DFT results

Task: estimate the r²SCAN+U result for MgNiO2 (R-3m) (temperature: 300, grain: 20) (remark: without scattering by spins).
Answer: r2SCAN+U Boltzmann-transport lattice thermal conductivity κ_l along the highest-κ direction at 300 K 26.82 W/(m·K), κ_l,avg (300 K, isotopically pure, BTE, r²SCAN+U) 26.67 W/(m·K), a-axis lattice thermal conductivity κ_lat at 300 K (r2SCAN+U, phonon BTE) 26.82 W/(m·K), b-axis κ_L at 300 K from the phonon BTE with r2SCAN+U 26.82 W/(m·K) and lattice thermal conductivity along the c axis at 300 K (BTE, r2SCAN+U) 21.78 W/(m·K)

Task: estimate the r²SCAN+U+rVV10 result for MnZr2Cl6 (P-3m1) (temperature: 300) (remark: without scattering by spins).
Answer: r2SCAN+U Boltzmann-transport lattice thermal conductivity κ_l along the highest-κ direction at 300 K 20.78 W/(m·K), κ_l,avg (300 K, isotopically pure, BTE, r²SCAN+U) 15.00 W/(m·K), a-axis lattice thermal conductivity κ_lat at 300 K (r2SCAN+U, phonon BTE) 20.78 W/(m·K), b-axis κ_L at 300 K from the phonon BTE with r2SCAN+U 20.78 W/(m·K) and lattice thermal conductivity along the c axis at 300 K (BTE, r2SCAN+U) 0.86 W/(m·K)

Task: estimate the r²SCAN+U result for Cu4NiRh2SnO8 (P2/m) (temperature: 300) (remark: without scattering by spins).
Answer: r2SCAN+U Boltzmann-transport lattice thermal conductivity κ_l along the highest-κ direction at 300 K 33.51 W/(m·K), κ_l,avg (300 K, isotopically pure, BTE, r²SCAN+U) 31.91 W/(m·K), a-axis lattice thermal conductivity κ_lat at 300 K (r2SCAN+U, phonon BTE) 27.17 W/(m·K), b-axis κ_L at 300 K from the phonon BTE with r2SCAN+U 32.38 W/(m·K) and lattice thermal conductivity along the c axis at 300 K (BTE, r2SCAN+U) 33.45 W/(m·K)

Task: estimate the r²SCAN+U+rVV10 result for WMoF6 (R-3) (temperature: 300) (remark: without scattering by spins).
Answer: r2SCAN+U Boltzmann-transport lattice thermal conductivity κ_l along the highest-κ direction at 300 K 8.48 W/(m·K), κ_l,avg (300 K, isotopically pure, BTE, r²SCAN+U) 6.36 W/(m·K), a-axis lattice thermal conductivity κ_lat at 300 K (r2SCAN+U, phonon BTE) 5.28 W/(m·K), b-axis κ_L at 300 K from the phonon BTE with r2SCAN+U 5.28 W/(m·K) and lattice thermal conductivity along the c axis at 300 K (BTE, r2SCAN+U) 8.48 W/(m·K)

Q: What does r²SCAN+U give for K3CuO2 (P4_12_12) (temperature: 300)?
A: The r2SCAN+U Boltzmann-transport lattice thermal conductivity κ_l along the highest-κ direction at 300 K is 0.97 W/(m·K), the κ_l,avg (300 K, isotopically pure, BTE, r²SCAN+U) is 0.89 W/(m·K), the four-phonon scattering fraction for heat-carrying modes at 300 K from the Boltzmann transport equation with r2SCAN+U is 14.0 %, the thermal-conductivity-weighted median phonon mean free path Λ_50 at 300 K (Boltzmann transport, r2SCAN with Hubbard U) is 11.5 nm, the a-axis lattice thermal conductivity κ_lat at 300 K (r2SCAN+U, phonon BTE) is 0.97 W/(m·K) and the b-axis κ_L at 300 K from the phonon BTE with r2SCAN+U is 0.97 W/(m·K).

Task: estimate the r²SCAN+U result for NiGe(BO3)2 (R-3) (temperature: 300) (remark: without scattering by spins).
Answer: r2SCAN+U Boltzmann-transport lattice thermal conductivity κ_l along the highest-κ direction at 300 K 23.21 W/(m·K), κ_l,avg (300 K, isotopically pure, BTE, r²SCAN+U) 21.92 W/(m·K), a-axis lattice thermal conductivity κ_lat at 300 K (r2SCAN+U, phonon BTE) 23.21 W/(m·K), b-axis κ_L at 300 K from the phonon BTE with r2SCAN+U 23.21 W/(m·K) and lattice thermal conductivity along the c axis at 300 K (BTE, r2SCAN+U) 17.09 W/(m·K)

Q: What does r²SCAN+U give for Mg3MnO4 (Pm-3m) (temperature: 300, grain: 20) (remark: without scattering by spins)?
A: The r2SCAN+U Boltzmann-transport lattice thermal conductivity κ_l along the highest-κ direction at 300 K is 23.94 W/(m·K), the κ_l,avg (300 K, isotopically pure, BTE, r²SCAN+U) is 24.58 W/(m·K), the a-axis lattice thermal conductivity κ_lat at 300 K (r2SCAN+U, phonon BTE) is 23.94 W/(m·K), the b-axis κ_L at 300 K from the phonon BTE with r2SCAN+U is 23.94 W/(m·K) and the lattice thermal conductivity along the c axis at 300 K (BTE, r2SCAN+U) is 23.94 W/(m·K).

Task: estimate the r²SCAN+U result for K2BaNi3O6 (P-1) (temperature: 300) (remark: without scattering by spins).
Answer: r2SCAN+U Boltzmann-transport lattice thermal conductivity κ_l along the highest-κ direction at 300 K 4.47 W/(m·K), κ_l,avg (300 K, isotopically pure, BTE, r²SCAN+U) 2.95 W/(m·K), a-axis lattice thermal conductivity κ_lat at 300 K (r2SCAN+U, phonon BTE) 2.89 W/(m·K), b-axis κ_L at 300 K from the phonon BTE with r2SCAN+U 1.53 W/(m·K) and lattice thermal conductivity along the c axis at 300 K (BTE, r2SCAN+U) 4.47 W/(m·K)